Calculated properties

Al2Te3 [Cc, No. 9] by HSE06 => V/N 32.6 Å³/atom
V6SiC3 [P21/m, No. 11] by PBEsol => density ρ 5.78 g/cc, energy above the convex hull of competing phases 85 meV/atom, density of states at the Fermi energy 0.58 per eV per atom
SrNi2Ge2 [I4/mmm, No. 139], non-spin-polarized by r2SCAN => density ρ 6.53 g/cc, cohesive energy per atom 4.28 eV atom⁻¹, density of states at the Fermi energy 0.591 per eV per atom
Sc6AsS3 [P21/m, No. 11], (100) surface by r2SCAN => surface formation energy 1.10 J/m²
LiGeNbO5 [Pnma] by r2SCAN+rVV10 => density ρ 4.32 g/cc, energy above the convex hull of competing phases 28 meV/atom, cohesive energy per atom 5.79 eV atom⁻¹
Hf2Sb3Te [Pnnm, No. 58], (011) surface by r2SCAN+rVV10 => surface formation energy 0.82 J/m²
GaHf4N3 [P63/mmc, No. 194] by phonons alone in r2SCAN, at 300 K => electron λ_mfp (300 K, r2SCAN) 6.9 nm
BaLaBi [I4/mmm, No. 139] by PBEsol => bulk elastic modulus 33 GPa
Co2Ga2Ge [P-3m1, No. 164] by r2SCAN => intrinsic (phonon-limited) resistivity along the easy transport direction at 300 K 11.39 micro-ohm cm
Na3Mn2SbO6 [C2/m], start: HSE06 by spin-polarised G₀W₀@HSE06 => energy of the lowest unoccupied d state relative to the CBM (G0W0 on HSE06) 3.60 eV
VAu5 [Cmmm, No. 65] by r2SCAN => shear modulus of elasticity 34 GPa, tensile modulus 96 GPa
NaLu2F7 [R-3m, No. 166] by r2SCAN => calculated EP at the smallest direct gap 0.69 eV, calculated offset of the absorption edge above Eg 0.34 eV